AgAlScZn in F4̄3m, #216 (with the lattice vectors of ScCuZnAl) was studied in HSE06, where its calculated electronic band gap equals 0.00 eV.

sulphur dioxide (SO₂) in P2₁2₁2₁, #19 was studied in HSE06+D3(BJ), where its calculated electronic band gap equals 4.32 eV.